Computed values

Formula & Case & Theory & Remark & Average length of the stretching bonds [Å] \\
\hline
α-cristobalite SiO$_2$(101) slab bearing 4.9 single silanols (≡Si-OH) per square nanometer of surface & band of the Si-O stretch of O bonded to Hf and Si (mixed with the Hf-O stretch of O bonded to Hf and Si; one mode per cell) at the reacting site after the step O-H* + HfI4 → O-HfI3* + HI, 1.6 nm² cell & DFT (PBEsol) & the product may have lower forms & 1.632 \\